r²SCAN+rVV10 gives Ba2AuInTe5 (Cmc2_1) a states at the Fermi level per eV per atom of its element (Ba 5d) of 0.074, a states at the Fermi level per eV per atom of its element (Au 5d) of 0.17, a states at the Fermi level per eV per atom of its element (In 5s) of 0.032, a states at the Fermi level per eV per atom of its element (In 5p) of 0.018, a states at the Fermi level per eV per atom of its element (Te 5s) of 0.009 and a states at the Fermi level per eV per atom of its element (Te 5p) of 0.22.

DFT (r2SCAN) gives FeNi2Rh9 (P4/mmm) a states at the Fermi level per eV per atom of its element (Fe 3d) of 0.36, a states at the Fermi level per eV per atom of its element (Ni 3d) of 0.88 and a states at the Fermi level per eV per atom of its element (Rh 4d) of 0.92.

DFT (r2SCAN) predicts that Cr2IrC (R3m) has a states at the Fermi level per eV per atom of its element (Cr 3d) of 1.01, a states at the Fermi level per eV per atom of its element (Ir 5d) of 0.54 and a states at the Fermi level per eV per atom of its element (C 2p) of 0.11.

DFT (r2SCAN) predicts that Sr2Pd12Sb7 (P-3) has a states at the Fermi level per eV per atom of its element (Sr 4d) of 0.45, a states at the Fermi level per eV per atom of its element (Pd 4d) of 0.33, a states at the Fermi level per eV per atom of its element (Sb 5s) of 0.045 and a states at the Fermi level per eV per atom of its element (Sb 5p) of 0.57.